formula, symmetry, theory, maximum theoretical power conversion efficiency (PCE) of a solar absorber layer 100 nm thick [%]
Cu3VO4, I-42m, an independent-particle absorption spectrum (r2SCAN+U), 15.7